PBEsol ΔSCF on r2SCAN+rVV10 geometries gives a C atom (in C8H21HfO4; bonded to 3 H and C; C-C 1.52 Å; one of 3 alike) of reacted Hf(OEt)4 (turned into C8H21HfO4 (with H from the slab, on Ru)) on Ru(0001), with a full layer of H in fcc hollows (coverage 0.63 per nm²) (remark: not checked against measurements; other products may be lower) a core-level C 1s binding-energy shift (relative to C bonded to 3 H and C in gaseous Hf(OEt)4, after adding the adsorbate-free surface's work function) of -0.83 eV.

r2SCAN ΔSCF on r2SCAN+rVV10 geometries gives a C atom (in C6H18HfN3; bonded to 3 H and N; C-N 1.47 Å; one of 5 alike) of the adsorbed product of the step Hf(NMe2)4 → Hf(NMe2)3* + NMe2* on pristine molybdenum (110) substrate (adsorption density 0.89 nm⁻²) (remark: not checked against measurements; the product may have lower forms) a core-level C 1s binding-energy shift (relative to C bonded to 3 H and N in gaseous Hf(NMe2)4, a mean over 8 such atoms, after adding the adsorbate-free surface's work function) of -0.64 eV, an initial-state part of the C 1s shift (relative to C bonded to 3 H and N in gaseous Hf(NMe2)4, a mean over 8 such atoms, after adding the adsorbate-free surface's work function) of 1.90 eV and a final-state (screening) part of the C 1s shift (relative to C bonded to 3 H and N in gaseous Hf(NMe2)4, a mean over 8 such atoms, after adding the adsorbate-free surface's work function) of -2.54 eV.

PBEsol ΔSCF on r2SCAN+rVV10 geometries gives a C atom (in a molecule with no bond to the surface; bonded to 3 H and Hf) of intact adsorbed Hf(MeCp)2Me(OMe) on β-Si₃N₄ (0001) with surface densities of 6.0 nm⁻² for NH₂ and 6.0 nm⁻² for NH (adsorption density 0.67 nm⁻²) (remark: not checked against measurements) a core-level C 1s binding-energy shift (relative to C bonded to 3 H and Hf in gaseous Hf(MeCp)2Me(OMe)) of -0.95 eV.

r2SCAN ΔSCF gives Ti on Si's site next to interstitial F in 4H-SiC in P63mc (4H polytype, charge -1, on the Si site with 4 C at 1.89 to 1.90 Å, atom: C with 3 Si at 1.83 to 1.89 Å, 1 Ti at 2.06 Å and 1 F at 2.33 Å, 2.1 Å from the defect) (remark: such values missed their lab check) a C 1s BE shift referenced to the same crystallographic site in the pristine host of -0.98 eV, a C 1s XPS chemical shift vs. the mean of all carbon sites in the defect-free crystal of -1.00 eV, an initial-state contribution to the C 1s core-level shift relative to the same site in the perfect crystal of -0.78 eV and a final-state contribution to the C 1s core-level shift relative to the same site in the perfect crystal of -0.20 eV.

RPBE ΔSCF on r2SCAN+rVV10 geometries predicts that a C atom (bonded to 3 H and C; one of 3 alike) of intact adsorbed tBuNH2 on pristine rhodium (111) substrate (adsorption density 1.01 nm⁻²) (remark: not checked against measurements) has a core-level C 1s binding-energy shift (relative to C bonded to 3 H and C in gaseous tBuNH2, after adding the adsorbate-free surface's work function) of -0.79 eV.

PBEsol ΔSCF on r2SCAN+rVV10 geometries predicts that a C atom (in C4H10AlO3; bonded to 2 H, O and C) of the adsorbed product of the step O-AlEt2* + O3 → O-AlEt(CH2CH2-OOOH)* (earlier: AlEt3 monomer binds at O-H and loses Et as C2H6) on α-cristobalite SiO₂ (101) with silanol number α_OH = 4.9 nm⁻² (single silanols) (adsorption density 0.61 nm⁻²) (remark: not checked against measurements; the product may have lower forms) has a C 1s binding energy shift relative to C bonded to 3 H and C in gas-phase AlEt3 of 1.16 eV.

r2SCAN ΔSCF on r2SCAN+rVV10 geometries gives a C atom (bonded to 3 H and Si; one of 3 alike) of intact adsorbed SiMe3Cl on bare zinc-blende ZnS(110) (adsorption density 0.82 nm⁻²) (remark: not checked against measurements) a ΔBE(C 1s) vs. C bonded to 3 H and 1 Si in Me3SiCl(g) of -0.04 eV, a ground-state (initial-state) contribution to the C 1s binding-energy shift relative to C bonded to 3 H and Si in gaseous SiMe3Cl of 0.95 eV and a ΔBE_FS(C 1s) vs. C bonded to 3 H and Si in gas-phase (CH3)3SiCl of -0.99 eV.

PBEsol ΔSCF on r2SCAN+rVV10 geometries gives a C atom (bonded to 3 H and N; one of 6 alike) of intact adsorbed In(NMe2)3 on OH-terminated amorphous InGaZnO₄ (6.9 OH nm⁻²) (adsorption density 0.86 nm⁻²) (remark: not checked against measurements; one small patch, and a learned potential made the glass; the surface is metastable, as it has a lower form) a core-level C 1s binding-energy shift (relative to C bonded to 3 H and N in gaseous In(NMe2)3) of -0.44 eV.

PBEsol ΔSCF on r2SCAN+rVV10 geometries predicts that a C atom (bonded to 3 H and N; one of 6 alike) of intact adsorbed HfCp(NMe2)3 on bare Si0.5Ge0.5(100), with buckled dimers (p(2×2)) (coverage 0.82 per nm²) (remark: not checked against measurements; one random arrangement of the alloy; partly dissociated, with a bond stretched by over 18%; at best metastable, as a reacted form is lower) has a ΔBE(C 1s) vs. C bonded to 3 H and 1 N in HfCp(NMe2)3(g) of -0.76 eV.

HSE06 ΔSCF on r2SCAN+rVV10 geometries gives a C atom (in C2H6Al; bonded to 3 H and Al, and to Zn of the surface) of reacted AlMe2Cl (split into C2H6Al (on F, O and Zn) and Cl (on Zn)) on fluorinated wurtzite ZnO(10-10), with 11.9 F per nm² (coverage 0.75 per nm²) (remark: not checked against measurements; the surface is metastable, as it has a lower form; other products may be lower) a C 1s core-level shift (CLS) referenced to C coordinated by 3 H and Al in the free AlMe2Cl molecule of 0.37 eV.

r2SCAN ΔSCF on r2SCAN+rVV10 geometries predicts that a C atom (bonded to 2 H, O and C) of intact adsorbed EtOH on clean (010) surface of β-Ga₂O₃ (adsorption density 0.73 nm⁻²) (remark: not checked against measurements; the surface is metastable, as it has a lower form) has a C 1s binding energy shift relative to the C bonded to 2 H, O and C in ethanol vapor of 0.29 eV, an initial-state part of the C 1s shift (relative to C bonded to 2 H, O and C in gaseous EtOH) of 1.55 eV and a final-state (screening) part of the C 1s shift (relative to C bonded to 2 H, O and C in gaseous EtOH) of -1.26 eV.

r2SCAN ΔSCF on r2SCAN+rVV10 geometries gives a C atom (bonded to 3 H and C; one of 2 alike) of intact adsorbed acetylacetone (enol) on bare a-Al₂O₃ (adsorption density 0.90 nm⁻²) (remark: not checked against measurements; one small patch, and a learned potential made the glass; at best metastable, as a reacted form is lower) a C 1s BE shift relative to the free Hacac molecule (C bonded to 3 H and C), 2-atom average of -0.20 eV, an initial-state part of the C 1s shift (relative to C bonded to 3 H and C in gaseous Hacac, a mean over 2 such atoms) of 0.41 eV and a final-state (screening) part of the C 1s shift (relative to C bonded to 3 H and C in gaseous Hacac, a mean over 2 such atoms) of -0.61 eV.